DFT results

Calculations on monoclinic Cu2TiO3 (copper titanium oxide) in C2/m with r²SCAN+U yield a shear modulus of 26 GPa and an E of 74 GPa.
Calculations on monoclinic PrCaLiBONTe2 in C2 with r²SCAN+rVV10 yield a mass density of 4.66 g/cm³.
Calculations on orthorhombic Cu2GeTeS2 in Imm2 with HSE06 yield a magnetic moment of 0.0 μB per atom.
With PBEsol, we obtain for RbAgTe in P213 an E_f of -0.6 eV atom⁻¹.
With r²SCAN+rVV10, we obtain for the (210) surface plane of orthorhombic NaCaSb (sodium calcium antimonide) in Pnma (remark: about 1.1 eV less on a face of like energy) a χ (semilocal DFT) of 2.61 eV and an IE (semilocal DFT) of 4.10 eV.
With r²SCAN, we obtain for monoclinic Pd6B (palladium boride) in C2/c an E_f of -0.2 eV atom⁻¹.
With r²SCAN, we obtain for the (100) surface plane of tetragonal BaIr2P4 (barium iridium phosphide) in I4/mmm a γ_surf of 0.7 J/m2.
Calculations on the (110) surface of Na2GaAlSe4 in I-42m with r²SCAN yield an ionisation energy of 4.3 eV.
With r²SCAN, we obtain for tetragonal HfNi4Si2 (hafnium nickel silicide) in P4_2/mnm a shear modulus of 90 GPa and an E of 235 GPa.
Calculations on ilmenite-type MnNiO3 in R-3 with r²SCAN+U yield an E_f of -1.7 eV atom⁻¹.
Calculations on trigonal Ag7AuF4 (silver gold fluoride) in P3m1 with r²SCAN yield an E_f of -0.8 eV atom⁻¹.
Calculations on the (311) surface plane of h-Al2Ti with r²SCAN yield a γ_surf of 1.6 J/m2.
With r²SCAN, we obtain for monoclinic Li3SbO4 (lithium orthoantimonate) in P2/c an E_f of -2.0 eV atom⁻¹.
With r²SCAN, we obtain for Y2NiOs3Si4 in P-4m2 a computed band gap Eg of 0.0 eV.
Calculations on a neutral vacant Fe site (Va_Fe) in tetragonal intermetallic MnFe3 in P4/mmm with r²SCAN yield a M_tot(with vacancy) − M_tot(pristine) of 3.03 μB.
With r²SCAN, we obtain for Li2Ni3Al2 in I4/mmm a bulk modulus K of 47 GPa.